Simulation summary

crystal  symmetry  theory  remark  energy of mixing ΔE_mix (reference states: HgZn4SSe4 and HgZn4STe4, both in space group I-4m2) [meV atom⁻¹]
Hg2Zn8S2Te7Se  C2  DFT-HSE06  doubtful: it includes the strain energy of another functional's geometry  8.333